First-principles data

* orthorhombic Al8WTi3 (Amm2): LDA calculated band gap 0.00 eV
* tetragonal Ni6PtCo (P4/mmm): LDA density of states within about 0.2 eV of the Fermi level 1.514 states/eV per atom, spin polarisation near the Fermi level -65.98 %, largest spin moment on one atom 1.754 μB
* trigonal SiH (P-3m1), -3% biaxial strain in (0001), no Poisson relaxation: LDA calculated smallest direct gap 1.914 eV
* trigonal ordered NbS0.5Se1.5 (P3m1): r²SCAN calculated band gap 0.00 eV
* In3AlP4 (I-42m): PET-OMat-S (machine-learned potential) energy relative to the P-4m2 order -8.840 meV/atom
* ZrSeTe, two-dimensional structure: r²SCAN+SOC (remark: doubtful) electron affinity 5.19 eV
* monoclinic PtSnS4 (P2/m): GGA-PBE (remark: doubtful: it includes the strain energy of another functional's geometry) energy of formation -0.37 eV per atom
* BiSbSeTe2, two-dimensional structure, in-plane εxx = εyy = +4%: LDA calculated band gap 0.35 eV
* Ga3Al3As5Bi (P3m1): GGA-PBE energy of formation -0.29 eV per atom
* orthorhombic TiZr2HfN4 (Imma), Imma-type order, 46% pairs of dissimilar atoms: PET-OMAD-S (machine-learned potential) volume 11.1 Å³ per atom
* KLaTi2O6 (Pmm2): LDA (remark: doubtful) hole mass (harmonic mean over directions) 1.348 m_e
* trigonal InCu2AlO4 (P-3m1), -0.8% equibiaxial strain in (0001): PBE+D3(BJ) (remark: without LO-TO splitting) top optical phonon 744 cm⁻¹
* tetragonal SiIn (I-4m2), at a pressure of 1 GPa: GGA-PBEsol calculated band gap 0.00 eV
* Sn2Ge2SeTe3, two-dimensional structure: rev-vdW-DF2 (remark: doubtful) ionization potential 4.08 eV
* orthorhombic TiHfPb2O6 (Amm2): GGA-PBEsol hole mass (harmonic mean over directions) 0.504 m_e
* orthorhombic SnCu2P2Cl2 (Fmm2), uniaxial strain ∥ [001]: -1.2%: PBE+D3(BJ) calculated band gap 0.00 eV
* cubic ordered In0.5Ga0.5N (F-43m): vdW-DF-C09 (remark: doubtful: it includes the strain energy of another functional's geometry) energy relative to the R3m order 0.339 meV/atom
* rhombohedral ordered CoGe0.25Si0.75 (R3), uniaxial strain ∥ [11-20]: -1%: GGA-PBE volume 11.3 Å³ per atom
* SnSb2Te4, two-dimensional structure: GGA-PBEsol calculated band gap 0.58 eV
* cubic Mg2Si (Fm-3m), at the lattice parameters of Mg2Ge: GGA-PBEsol mean distance to the nearest neighbour 2.754 Å, mean distance from the Si site to its 8 nearest neighbours 2.754 Å
* orthorhombic ordered AlP0.25As0.75 (Amm2): GFN1-xTB (tight binding) bulk modulus 69 GPa
* trigonal Ge2Sb2Te5: HSE calculated smallest direct gap 0.640 eV [experiment: optical gap = 0.5 eV (hexagonal)]
* monoclinic GeSiN2O (Cm), uniaxial strain ∥ [001]: +1.2%: GGA-PBEsol volume 12.9 Å³ per atom
* hexagonal NiRu2Co (P-6m2), at the lattice parameters of MoRu2Ni: WC net moment 0.00 μB per atom